First-principles data

InTi2 (P63/mmc), O(i)^0 center, 36-atom host supercell, chemical potentials taken from the elemental phases / DFT (LDA) (remark: doubtful: it includes the strain energy of another functional's geometry) / energy of formation: -5.31 eV
YbAl2 (Fd-3m), neutral O interstitial, 24-atom cell, Yb-rich / BEEF-vdW / energy of formation: -4.03 eV
Mo3TiS6Se2 (Pmm2), S(Se)^0 center, 24-atom host supercell, chemical potentials taken from the elemental phases / HSE06+D3(BJ) (remark: doubtful: it includes the strain energy of another functional's geometry) / energy of formation: -0.37 eV
PbZrCa2O6 (R3), Pb(i)^0 center, 40-atom host supercell, chemical potentials taken from the elemental phases / PET-OMAD-S (machine-learned potential) / energy of formation: 3.65 eV
HgCuAgGeSe4 (I-4), V(Ge)^0 center, 32-atom host supercell, chemical potentials taken from the elemental phases / DFT (r2SCAN) / energy of formation: 2.70 eV
CuAg3Au12 (P4/mmm), V(Au)^0 center (site 4 of 5), 32-atom host supercell, chemical potentials taken from the elemental phases / DFT (PBEsol) / energy of formation: 0.83 eV
La3PSe2 (C2/m), neutral Se-on-P antisite, 36-atom cell, from the pure elements / DFT (PBEsol) / energy of formation: -0.66 eV
NbTi2CrN4 (R3m), V(N)^0 center (next to 6 Ti), 32-atom host supercell, chemical potentials taken from the elemental phases / DFT (PBEsol) / energy of formation: 2.77 eV